ZnSrAsI (R$\bar{3}$m) by r2SCAN+rVV10 => electric field gradient V$_{zz}$ at Sr -1.38 ×10²¹ V/m², Sr quadrupolar asymmetry parameter η$_{Q}$ 0.00, magnitude of e²qQ/h at the Sr site 10.2 MHz, highest ν$_{NQR}$(Sr) 1.69 MHz, electric field gradient V$_{zz}$ at Zn -0.72 ×10²¹ V/m², Zn quadrupolar asymmetry parameter η$_{Q}$ 0.00